{"compound": "ZnNpF6·3H2O", "space_group": "#15", "method": "DFT-r2SCAN", "calculated lowest direct bandgap [eV]": 1.54, "calculated SOC-corrected band gap [eV]": 1.48}